DFT results

1. monoclinic HfO2 in P21/c, Ti on Hf's site next to interstitial N, net spin 0 μB at charge +3 and 1 μB at charge +2, in a metastable form at charge +2: r2SCAN (remark: it has rearranged away from the named sites; such values missed their lab check) PL FWHM (0 K, electron capture, initial charge +3) 0.51 eV
2. A-La2O3, Cr atom occupying a La lattice site (Cr_La), total magnetization (μB): 3 for q = 0, 4 for q = -1: r2SCAN (remark: one vibration describes it poorly; the host also self-traps holes; such values missed their lab check) 0 K emission peak width (FWHM) for capture of a VBM hole by the -1 charge state 0.35 eV
3. HfZrO4 in Pc, C on O's site next to interstitial H, on the O site with 2 Hf + 1 Zr neighbours at a mean 2.11 Å, net spin 1 μB at charge +2 and 0 μB at charge +1, in a metastable form at charge +1: HSE06 (remark: it has rearranged away from the named sites; one charge is never the lowest (negative U); such values missed their lab check) PL FWHM (0 K, electron capture, initial charge +2) 0.55 eV
4. diamond cubic Si, N–As defect pair (N_i–As_Si), total magnetization (μB): 0 for q = +2, 1 for q = +1: DD-r2SCAN (remark: one charge is never the lowest (negative U); the pair isn't bound at some charges; such values missed their lab check) PL FWHM (0 K, electron capture, initial charge +2) 0.07 eV